Simulation summary

Crystal  Case  Theory  Remark  ¹⁷O quadrupole coupling C_Q (eQV_zz/h) [MHz]  EFG tensor asymmetry
InGaZnO4 in a low-density amorphous state at 4.75 g/cm³  O atom (bonded to 1 In, 1 Ga and 1 Zn; 2.75 Å from the defect) at an O vacancy holding one H (charge -1; as H on metal; the missing O was bonded to 2 In and 1 Zn; nearest metals In at 2.1 Å, In at 2.1 Å, Zn at 2.2 Å, Zn at 2.7 Å and Zn at 3.6 Å)  r²SCAN  such values missed their lab check; a learned potential made the glass; metals trap two of the electrons, and in HSE06 such forms are almost never as stable as charge +1  -5.35  0.82